Computed values

Formula & Space group & Case & Functional & Median free path (heat carriers) [nm] & Median speed (heat carriers) [km/s] & Median lifetime (heat carriers) [ps] \\
\hline
Sr2MnZrS5 & No. 36 & evaluated at temperature T = 600 K & DFT-r2SCAN & 4.5 & 2.0 & 2.5 \\
LaHfNbO6 & No. 163 & evaluated at temperature T = 600 K & DFT-r2SCAN & 6.4 & 2.4 & 2.5 \\
BaSr2In6O12 & No. 174 & evaluated at temperature T = 600 K & DFT-r2SCAN & 13 & 2.8 & 3.9 \\
Pa2N3Cl & No. 12 & evaluated at temperature T = 300 K & r2SCAN+rVV10 & 41 & 2.4 & 15 \\